compound & symmetry & theory & result \\
\hline
InBiPb$_{2}$S$_{5}$ & #36 & r2SCAN+rVV10 & In–S nearest-neighbor distance 2.41 Å; Bi–S nearest-neighbor distance 2.67 Å; Pb–S nearest-neighbor distance 2.86 Å \\
Sr2BiAlO6 & I4/m & r²SCAN & occupation n_2p per O atom 5.2; normalized first moment of the occupied O 2p projected density of states about the VBM -1.89 eV \\
Pt$_{5}$SrAs$_{2}$ & #71 & r²SCAN & DOS at E$_{F}$ with SOC 0.56 per eV per atom \\
Tl$_{6}$BrCl$_{5}$ & #12 & r2SCAN+rVV10 & electric field gradient V$_{zz}$ at Br -0.70 ×10²¹ V/m²; Br quadrupolar asymmetry parameter η$_{Q}$ 0.53; size of the Br NMR quadrupolar coupling C$_{Q}$ 5.23 MHz; highest NQR transition frequency for Br 2.73 MHz \\